band alignment (HSE06, as a correction to r2SCAN+rVV10) predicts that a (110)-oriented surface of CuAlTe2 (copper aluminum ditelluride) [I-42d] (atoms: as cut, against: CdTe) has a barrier for electrons from CdTe by HSE06 of 1.30 eV, a barrier for holes from CdTe by HSE06 of -0.62 eV and a limiting barrier from CdTe by HSE06 of -0.62 eV.